We ran r2SCAN on Sr5CoP4 in P2_1/m and found that its maximum on-site magnetic moment is 1.87 μ_B, its magnetization is 0.00 T and its FM stabilisation energy against the most favourable competing order is -73 meV per magnetic atom.